Calculated properties

a mean-field microkinetic model on r2SCAN+rVV10//rev-vdW-DF2 (worse than guessing on published processes) run on thermal ALD of Rh on the Rh(111) surface from alternating pulses of [RhCl(CO)₂]2 and (CH₃)₃CNH₂, doses: 10 Pa for 2 s then 100 Pa for 10 s, with 5 s purges (remark: this model missed its lab check; the model has no sink for the precursor's carbon, so any that stays limits growth; the slab's lower magnetic state isn't used; unlimited, CVD-like growth from an endless supply of gas; growth may be false, as it's under a layer whose volatility is assumed) finished: net Rh growth per cycle (300 °C) = 0.33 atoms/nm²